{"compound": "monoclinic ordered InP₀.₈Sb₀.₂", "space_group": "Cm", "method": "GGA-PBEsol", "lowest optical-branch frequency at the BZ center (negative for an imaginary mode) [cm-1]": 39.82}
{"compound": "tetragonal WMoSn", "space_group": "I4/mmm", "method": "SevenNet-0 (machine-learned potential)", "remark": "doubtful: it relaxed to a cell whose proportions differ from the given one's by over 8%", "lowest optical-branch frequency at the BZ center (negative for an imaginary mode) [cm-1]": -25.88}